Computed values

Task: estimate the PBEsol on HSE06 geometries result for a pair made of Zr substituting for Al and Ca substituting for Al (Zr_{Al}–Ca_{Al}) in AlN (charge -1, spin 1/2, about Cs symmetry, nucleus: Zr with 5 N at 2.07 to 2.73 Å, part of the defect and with the most spin).
Answer: net spin on the atom (in its Voronoi cell) 0.440 electrons

Q: What does RPBE give for substitutional Sb on the Si site at the Si-terminated NiSi2(111)/Ta-terminated WC-type TaN(0001) coincidence interface (one solute atom per 0.88 nm², matched at 7:12 surface cells, rotated by 10.9°, TaN strained by -1% and -1%) (remark: not checked against measurements; an idealized interface, with no sites tried inside the TaN)?
A: The segregation energy from a substitutional site in bulk NiSi2 (negative if bound) (most stable site) is -0.85 eV.

Q: What does r2SCAN+rVV10 give for the reaction 2 N (adatoms) → N2(g) (desorption of a group V dimer) at two adatoms in neighbouring hollows (bare N and bare N) on clean GaN(0001) with N adatoms, strained by −3.0% in its plane (not counting the cost of moving one adatom there from the 2×2 pattern, 0.99 nm² cell) (remark: not checked against measurements; a spin crossing wasn't calculated; its electronic state is in doubt; the forward barrier counts from a state in which a bond has already changed)?
A: The activation barrier (from an intermediate) is 2.95 eV.

Task: estimate the rev-vdW-DF2 result for CH3CHOH adsorbed on the (111) face of iridium with an existing adlayer of 1.9 EtCp/nm² (1.61 nm² cell) (remark: this method missed its lab check on clean surfaces).
Answer: formation energy (against CH4(g), H2O(g) and H2(g)) 1.31 eV